## SnAu2Sb in P4/mmm, tetragonal, uniaxial strain ∥ [110]: +1.6%, transverse dimensions constant
MS-PBEl results
DOS within ~0.2 eV of EF: 0.440 states/eV per atom
average electron speed at the Fermi level: 11.58 10⁵ m/s
strain-induced change in total energy: 3.189 meV/atom
uniaxial tensile stress (negative in compression): 2.778 GPa

## CoHf2Si2 in C2/m, monoclinic, biaxially strained by -1.5% in the (001) plane
BEEF-vdW results
DOS within ~0.2 eV of EF: 0.616 states/eV per atom

## MgPd2Ag in P4/mmm
DFT (LDA) results
DOS within ~0.2 eV of EF: 0.286 states/eV per atom
average electron speed at the Fermi level: 7.065 10⁵ m/s

## Sn3Ag2Ni in P3m1, trigonal
DFT-PBEsol results
DOS within ~0.2 eV of EF: 0.535 states/eV per atom

## Au5Ge in R32, rhombohedral
optB88-vdW results
DOS within ~0.2 eV of EF: 0.304 states/eV per atom

## Au6PdTi in C2/m, monoclinic, uniaxial strain ∥ [100]: +2%, transverse dimensions constant
DFT (r2SCAN) results
DOS within ~0.2 eV of EF: 0.570 states/eV per atom
uniaxial tensile stress (negative in compression): 3.823 GPa

## CuMg4S5 in Immm, orthorhombic
MGGAC results
DOS within ~0.2 eV of EF: 0.376 states/eV per atom

## Pd2Ni2Pt4Zn in Imm2, orthorhombic
hybrid DFT (HSE06) results
DOS within ~0.2 eV of EF: 0.395 states/eV per atom
spin polarisation in the vicinity of the Fermi level: -15.43 %
largest single-site spin moment (m_max): 1.457 μB

## Cd3Fe4Ge in P4/mmm, tetragonal, with the lattice vectors of Fe4Al3Ge
hybrid DFT (HSE06) results
DOS within ~0.2 eV of EF: 0.234 states/eV per atom
spin polarisation in the vicinity of the Fermi level: -19.65 %
largest single-site spin moment (m_max): 2.980 μB

## InFe2 in P-3m1, trigonal
DFT (r2SCAN) results
DOS within ~0.2 eV of EF: 0.338 states/eV per atom
average electron speed at the Fermi level: 6.542 10⁵ m/s
spin polarisation in the vicinity of the Fermi level: -1.27 %
polycrystalline shear modulus in the Voigt-Reuss-Hill approximation: 55.01 GPa
modulus of elasticity (Hill average): 144.7 GPa
C11: 238.4 GPa

## Al4FeCr3 in P4/mmm, tetragonal
DFT (r2SCAN) results
remark: not the ground state
DOS within ~0.2 eV of EF: 0.501 states/eV per atom
spin polarisation in the vicinity of the Fermi level: -63.22 %
largest single-site spin moment (m_max): 2.549 μB

## Ti3Au5 in P4/mmm, +2.25% shear strain between [001] and [100]
DFT (r2SCAN) results
DOS within ~0.2 eV of EF: 0.596 states/eV per atom
spin polarisation in the vicinity of the Fermi level: 24.30 %
largest single-site spin moment (m_max): 0.726 μB
strain-induced change in total energy: 1.874 meV/atom
σ_shear: 1.574 GPa

## Al6CoGe2 in P-6, hexagonal, uniaxial [11-20] strain of -4.5%
SCAN results
DOS within ~0.2 eV of EF: 0.369 states/eV per atom

## CrMo2NbN4 in P3m1, trigonal
DFT-PBEsol results
DOS within ~0.2 eV of EF: 0.529 states/eV per atom

## Mo4Ir2PtAg in Pmm2, +0.75% biaxial strain in the (001) plane
DFT-PBEsol results
DOS within ~0.2 eV of EF: 0.576 states/eV per atom
strain-induced change in total energy: 2.951 meV/atom
direction-averaged in-plane stress σip (positive for tension): 4.385 GPa

## CoHf4Zr in P4/mmm, tetragonal, uniaxial [001] strain of +2.4%
DFT (r2SCAN) results
DOS within ~0.2 eV of EF: 1.057 states/eV per atom
strain-induced change in total energy: 2.293 meV/atom
uniaxial tensile stress (negative in compression): 1.694 GPa

## RhOsLa2Si4 in Amm2, orthorhombic, uniaxial [100] strain of +1%
DFT (r2SCAN) results
DOS within ~0.2 eV of EF: 0.414 states/eV per atom
strain-induced change in total energy: 1.194 meV/atom
uniaxial tensile stress (negative in compression): 1.821 GPa

## Ru6Mo in C2/m, monoclinic
v2-sregTM results
DOS within ~0.2 eV of EF: 1.083 states/eV per atom

## Al3Cd2 in P-3m1, trigonal
rMS-RPBEl results
DOS within ~0.2 eV of EF: 0.376 states/eV per atom

## VCu3 in Pmmn
hybrid DFT (HSE06) results
DOS within ~0.2 eV of EF: 0.298 states/eV per atom
polycrystalline shear modulus in the Voigt-Reuss-Hill approximation: 61.02 GPa
modulus of elasticity (Hill average): 162.8 GPa
ΔE relative to Fm-3m: -0.13 meV/atom
ν_VRH: 0.334
polycrystalline longitudinal sound velocity: 5.432 km/s

## CaGa2 in R-3m
WC results
DOS within ~0.2 eV of EF: 0.478 states/eV per atom
average electron speed at the Fermi level: 7.012 10⁵ m/s

## TiSi3NbC5 in P3m1, trigonal
hybrid DFT (HSE06) results
DOS within ~0.2 eV of EF: 0.225 states/eV per atom

## MgPt4PdSb in P4/mmm, -0.75% biaxial strain in the (001) plane
DFT (r2SCAN) results
DOS within ~0.2 eV of EF: 0.341 states/eV per atom
strain-induced change in total energy: 1.428 meV/atom
direction-averaged in-plane stress σip (positive for tension): -1.615 GPa

## Pt3TeSe3S2 in Cm, monoclinic
DFT (r2SCAN) results
DOS within ~0.2 eV of EF: 0.158 states/eV per atom

## BaPtCdGa2 in I-4m2, -2.25% uniaxial strain along [110], other dimensions held
SCAN results
DOS within ~0.2 eV of EF: 0.608 states/eV per atom

## CoRhMnSi in F-43m, cubic, biaxially strained by -3% in the (001) plane
HSE12 results
DOS within ~0.2 eV of EF: 0.192 states/eV per atom
spin polarisation in the vicinity of the Fermi level: 58.98 %
largest single-site spin moment (m_max): 3.861 μB

## Zn4Mg3Si2 in P-62m, hexagonal
hybrid DFT (HSE06) results
DOS within ~0.2 eV of EF: 0.327 states/eV per atom

## Sr2HfTiSe6 in P4mm
SCAN results
DOS within ~0.2 eV of EF: 0.144 states/eV per atom

## Al3CuNiPdZr3 in P-6, hexagonal, biaxially strained by +1.5% in the (11-20) plane
TM results
DOS within ~0.2 eV of EF: 0.630 states/eV per atom

## AlMo4Ti in C2/m, monoclinic, uniaxial [001] strain of -0.75%
DFT (r2SCAN) results
DOS within ~0.2 eV of EF: 0.760 states/eV per atom
strain-induced change in total energy: 0.785 meV/atom
uniaxial tensile stress (negative in compression): -1.992 GPa

## CuNiLa2Si4 in Amm2, orthorhombic, biaxially strained by +2.4% in the (001) plane
DFT (r2SCAN) results
DOS within ~0.2 eV of EF: 0.287 states/eV per atom
strain-induced change in total energy: 11.19 meV/atom
direction-averaged in-plane stress σip (positive for tension): 3.929 GPa

## CrB-type tantalum monoboride, biaxially strained by +1% in the (001) plane
hybrid DFT (HSE06) results
DOS within ~0.2 eV of EF: 0.187 states/eV per atom
average electron speed at the Fermi level: 7.405 10⁵ m/s